According to HISS+SOC, the (100) facet of CdHg₂ZnS₄ (I4̄2m) (14.3 Å film) has a computed band gap of 1.98 eV. According to DFT-HSE06, Ba₂Ir₃O₉ (I23) has a ΔEf of -1.36 eV/atom.